Q: What does r2SCAN give for the (100) facet of D022 WNi<sub>3</sub> (5.3 Å thick)?
A: The avg. NN distance r<sub>NN</sub> is 2.452 Å, the slab thickness between the outermost nuclei is 3.537 Å and the minimum interatomic distance is 2.430 Å.